- cyclo-CH₂CH₂CH₂CH₂CH₂ adsorbed on Co(0001): detailed balance with unit sticking on rev-vdW-DF2 (remark: this method missed its lab check on binding energies) log10 k_des(200 °C) in s⁻¹ 10.5, log10 k_des(300 °C) in s⁻¹ 11.4, log10 k_des(400 °C) in s⁻¹ 12.0